| Crystal | Symmetry | Case | Method | Remark | Result |
|---|---|---|---|---|---|
| Al2 In1 P1 Sb2 | P3m1 | (11-20) face, 8.5 Å film | MS-B86bl | - | calculated E_gap 1.03 eV |
| In3 U1 | Pm-3m | substitutional Ga impurity at the In site, 1 in 24 | rVV10 | - | D(E) averaged from about 0.4 eV below to about 0.4 eV above E_F 1.050 states/eV per atom; net spin magnetization integrated over the cell 0.000 μ_B |
| YScNi2Zn | Imm2 | (010) surface, 10.4 Å film | SOGGA | - | work function φ 3.79 eV |
| F6 Pb1 Zr1 | - | (110)-oriented film, about 9 Å thick, with Br for the outermost F | PBEsol | - | average nearest-neighbour interatomic distance 2.196 angstrom; vertical distance between the top and bottom atoms 10.04 angstrom; d_NN between a substituted site and the rest of the film 2.686 angstrom |
| As2 Ga3 P1 | Pm | neutral Ga on the As site (site 2 of 4), 24-atom cell, from the pure elements | PBEsol | doubtful | formation enthalpy 1.64 eV |
| SrCaSn2Te4 | P2/m | neutral Sn-on-Te antisite (next to 2 Ca, 3 Sn and 1 Sr), 32-atom cell | r2SCAN | - | mean outward displacement of first-shell atoms from the defect site -0.049 angstrom; maximum host-atom displacement Δr_max 0.266 angstrom |
| Al3 Ta1 Ti2 | Cmmm | (010) face, 5.9 Å film | PBEsol | - | E_surf 1.81 J/m^2 |
| YFe2GeP | I4mm | As substituting for P, 1 in 5 | r2SCAN | - | D(E) averaged from about 0.4 eV below to about 0.4 eV above E_F 0.610 states/eV per atom |
| Ni8 Ta5 | R-3m | (10-11) face, 4.1 Å film | EAM (force field) | - | E_surf 1.87 J/m^2 |
| La1 Pd1 Zn1 | P31m | substitutional Hf impurity at the La site, 1 in 9 | PBEsol | - | D(E) averaged from about 0.4 eV below to about 0.4 eV above E_F 0.670 states/eV per atom |
| TiIrPt | P63/mmc | (11-20) surface, 8.7 Å film | HSE06 | - | D(E) averaged from about 0.2 eV below to about 0.2 eV above E_F 0.387 states/eV per atom |
| ordered Cd0.125Hg0.125Zn0.75Te | Cm | - | r2SCAN | - | mean atomic volume 30.2 Å³ per atom |